According to r2SCAN meta-GGA, an O atom (bonded to 1 In and 3 Zn; 3.64 Å from the defect) at an O vacancy (charge +2; the missing O was bonded to 2 Ga and 1 Zn; nearest metals Zn at 1.7 Å, Ga at 2.6 Å, Ga at 2.8 Å, Ga at 3.6 Å and Ga at 3.7 Å) in amorphous InGaZnO4 of low density (5.24 g/cm³) (remark: not checked against measurements; a learned potential made the glass; includes a lasting rearrangement of the glass; without the cell's charged background, about 0.2 eV higher per unit of positive charge; with the core hole its sign may differ) has an initial-state oxygen 1s core-electron binding energy minus its mean value in the film without defects of 0.20 eV and an initial-state O 1s core-level binding energy shift relative to the same atom in the defect-free structure of -0.13 eV.